At the r2SCAN with HSE06 band edges level, Mn on Mg's site in MgGa4O7 (C2/c) (in the growth that favours it most) shows a formation energy with Fermi level in mid gap of -0.47 eV.